Simulation summary

monoclinic Pd4Ag5 (C2/m), substitutional platinum on the palladium site (next to 8 Ag and 4 Pd), 1 in 16 by DFT (r2SCAN) → lattice constant a 8.906 Å, lattice constant b 4.030 Å, lattice constant c 8.486 Å, mean distance from the doped site to its 12 nearest neighbours 2.829 Å, change in volume per atom 0.018 %